DFT results

When intermetallic CaGaAl (space group P4/nmm) is calculated with DFT-r2SCAN, the resistivity times mean free path along worst axis is 108 ×10⁻¹⁶ Ω m². We ran DFT-r2SCAN on palladium silver arsenide (Pd5AgAs) (space group P4/mmm) and found that its formation energy is -0.22 eV/atom. We ran DFT-r2SCAN on La2Ru2CP2 (space group C2/m) and found that its volume is 18.4 Å³/atom. We ran r²SCAN+rVV10 on NiCoP2S6 (space group C2) and found that its mean electron effective mass is 17.00 m_e. When RbIrSbO6 (space group P312) is calculated with DFT-HSE06, the theoretical band gap is 1.74 eV. When copper zinc germanide (Cu4Zn2Ge) (space group Cmmm) is calculated with DFT-r2SCAN, the absorption of a small sphere in water (400 to 700 nm) is 18 μm²/μm³ and the absorption of a small sphere in water (700 to 1350 nm) is 2.4 μm²/μm³. When intermetallic LiNpRh2 (space group P4/mmm) is calculated with DFT-r2SCAN, the states at the Fermi level is 0.62 per eV per atom. When LaUO2Cl2 (space group P4mm) is calculated with r²SCAN+U, the sizes of spin moments (with spin-orbit coupling, U) is 2.28 μB. When intermetallic BaNi4Sn12 (space group Im-3) is calculated with DFT-r2SCAN, the nearest neighbours (Ni–Sn) is 2.57 Å and the nearest neighbours (Ba–Sn) is 3.53 Å. We ran DFT-r2SCAN on intermetallic Hf4PdAl (space group I422) and found that its nearest neighbours (Pd–Al) is 2.59 Å and its nearest neighbours (Hf–Pd) is 2.87 Å. When SrAg6O4 (space group Pnna) is calculated with DFT-r2SCAN, the field gradient Vzz (Sr) is -4.85 ×10²¹ V/m², the field gradient's asymmetry (Sr) is 0.33, the quadrupole coupling size (Sr) is 35.8 MHz and the highest NQR line (Sr) is 5.91 MHz. We ran r²SCAN with spin–orbit coupling on intermetallic YVFe2 (space group P4/mmm) and found that its magnetic anisotropy constant is 0.31 MJ/m³, its magnetic anisotropy energy is 0.042 meV per magnetic atom, its magnetic anisotropy field is 1.6 T, its magnetic hardness parameter is 1.32, its bound on the energy product is 45 kJ/m³ and its spin magnetisation is 0.47 T. When ZrTi5Ru4 (space group P4/mmm) is calculated with DFT-r2SCAN, the field gradient Vzz (Zr) is -1.85 ×10²¹ V/m², the field gradient's asymmetry (Zr) is 0.00, the quadrupole coupling size (Zr) is 7.87 MHz and the highest NQR line (Zr) is 2.36 MHz. We ran DFT-r2SCAN on gadolinium nickel copper silicide (GdNiCuSi2) (space group I-4m2) and found that its mean Bader charge (Gd) is 1.58 e, its mean Bader charge (Ni) is -0.52 e, its mean Bader charge (Cu) is -0.35 e and its mean Bader charge (Si) is -0.35 e. When C9H10ClNO3 (space group Cc) is calculated with DFT-HSE06, the theoretical least direct gap is 5.09 eV and the theoretical band gap with spin-orbit coupling is 5.00 eV. When strontium lanthanum vanadium oxide (SrLa3V4O16) (space group P-4m2) is calculated with DFT-r2SCAN, the mean Bader basin volume (Sr) is 16.0 Å³, the mean Bader basin volume (La) is 18.0 Å³, the mean Bader basin volume (V) is 7.6 Å³ and the mean Bader basin volume (O) is 16.8 Å³. When C7H12O6 (space group P21) is calculated with DFT-r2SCAN, the r2SCAN gap without the coupling is 4.71 eV. When intermetallic CaMgIn6 (space group P4/mmm) is calculated with DFT-r2SCAN, the absorption of a small sphere in water (400 to 700 nm) is 7.6 μm²/μm³ and the absorption of a small sphere in water (700 to 1350 nm) is 1.4 μm²/μm³. When intermetallic Yb3Zn11 (space group Immm) is calculated with DFT-r2SCAN, the nearest neighbours (Zn–Zn) is 2.50 Å and the nearest neighbours (Yb–Zn) is 3.00 Å. When yttrium rhodium silicide (Y4Rh12Si) (space group Im-3m) is calculated with DFT-r2SCAN, the shear modulus is 57.9 GPa, the Young's modulus is 157 GPa, the Poisson ratio is 0.35, the density is 9.73 g/cm³, the hydrostatic bulk modulus is 177 GPa and the universal anisotropy index is 0.10. We ran r²SCAN+rVV10 on anti-Ruddlesden-Popper Sr4Sb2O (space group I4/mmm) and found that its volume is 30.2 Å³/atom. We ran r²SCAN+rVV10 on C15H11FO (space group Cc) and found that its electrons per atom (filled shells, F 2p) is 5.3 and its band centre from the valence band top (filled shells, F 2p) is -6.07 eV. We ran DFT-r2SCAN on Co2RuZnC (space group P4/mmm) and found that its bulk modulus is 215 GPa. When Ca2LaIn9 (space group P4/mmm) is calculated with DFT-r2SCAN, the width of hyperbolic range is 0.00 eV and the mean interband ε2 from 800 to 2500 nm is 58. We ran r²SCAN+rVV10 on C19H16O2 (space group P-1) and found that its gap slope with pressure is -127 meV/GPa, its theoretical gap slope with log volume is 1.54 eV, its theoretical least direct gap slope with log volume is 1.36 eV and its hydrostatic bulk modulus is 12.1 GPa. We ran r²SCAN+rVV10 shifted to the HSE06 gap on TlPuSiS4 (space group P-1) and found that its refractive index at long wavelengths is 2.29, its electronic permittivity is 5.23, its refractive index at 589 nm is 2.37, its birefringence at long wavelengths is 0.063, its birefringence at 589 nm is 0.076 and its Abbe number is 16. When intermetallic CoRhIr (space group Imm2) is calculated with DFT-r2SCAN, the permittivity at 633 nm (ε1) is -18 and the permittivity at 633 nm (ε2) is 42. When sodium cadmium osmium oxide (Na3Cd2OsO6) (space group C2/m) is calculated with DFT-r2SCAN, the electron mass (along b) is 0.98 m_e, the electron mass (along a) is 2.7 m_e and the electron mass (normal to the ab plane) is 49 m_e. We ran DFT-r2SCAN on intermetallic Sc2Au6In (space group C2/m) and found that its elastic constant (C44) is 12.6 GPa, its elastic constant (C55) is 48.5 GPa, its elastic constant (C66) is 11.6 GPa, its elastic constant (C15) is -1.6 GPa, its elastic constant (C25) is 14.4 GPa and its elastic constant (C35) is 2.2 GPa. We ran DFT-r2SCAN on Sc6Sb2Te3Se (space group C2/m) and found that its field gradient Vzz (Sb) is 1.47 ×10²¹ V/m², its field gradient's asymmetry (Sb) is 0.23, its quadrupole coupling size (Sb) is 19.4 MHz, its highest NQR line (Sb) is 5.75 MHz, its field gradient Vzz (Se) is 2.52 ×10²¹ V/m² and its field gradient's asymmetry (Se) is 0.81. We ran DFT-r2SCAN on calcium indium germanide (Ca2InGe2) (space group P4/mbm) and found that its electrons per atom (filled shells, Ge 4p) is 3.4 and its band centre from the Fermi level (filled shells, Ge 4p) is -2.38 eV. Experiment gives Y2O3 (Ia-3) an electronic permittivity of 3.7 (from n squared). Experiment gives Y2O3 (cubic, Ia-3) a refractive index of 1.93 (at 589 nm). We ran r²SCAN shifted to the HSE06 gap on Y2O3 (space group R-3c) and found that its refractive index at long wavelengths is 1.91, its electronic permittivity is 3.64, its refractive index at 589 nm is 1.94, its birefringence at long wavelengths is 0.043, its birefringence at 589 nm is 0.046 and its Abbe number is 44.